First-principles data

We ran DFT-LDA on the trigonal lithium titanium nitride Li2TiN2 (11-20) surface (P-3m1) (7.6 Å film) and found that its theoretical band-gap energy is 0.81 eV.

We ran DFT-LDA on orthorhombic Cd6MgZnS6Se2 (Fmm2) and found that its theoretical band-gap energy is 1.20 eV.

When orthorhombic iridium monosilicide is calculated with vdW-DF-cx, the theoretical band-gap energy is 0.00 eV.

We ran hybrid DFT (HSE06) on Co2NiCu (R3m) and found that its theoretical band-gap energy is 0.00 eV.

We ran r²SCAN+rVV10 on monoclinic scandium cobalt antimonide Sc4CoSb (C2/c) and found that its theoretical band-gap energy is 0.00 eV.

When the (110) surface of MgSc3Ru2 (P4/mmm) (9.1 Å film) is calculated with r²SCAN+D3(BJ)-ATM, the theoretical band-gap energy is 0.00 eV.

We ran evGW0@r²SCAN on monoclinic mercury thallium lead bromide HgTl2PbBr4 (C2/m) and found that its theoretical band-gap energy is 3.15 eV.

When the tetragonal rubidium sodium sulfide RbNaS (100) surface (P4/nmm) (11.6 Å film) is calculated with WC, the theoretical band-gap energy is 1.89 eV.